DFT results

[DFT-PBE] B2 MgAg (Pm-3m): elastic Debye temperature θD = 276.9 K